Calculated properties

With PBEsol, we obtain for TaRuO$_4$ (Cmmm, #65) (in the TaNbO$_4$ lattice) a mean density of states in a window of roughly ±0.2 eV centred on E$_F$ of 0.587 states/eV per atom.
Calculations on HfWTaC$_3$ (P$\bar{3}$m1, #164) (under 15 GPa) with PBE yield a mean density of states in a window of roughly ±0.4 eV centred on E$_F$ of 0.314 states/eV per atom.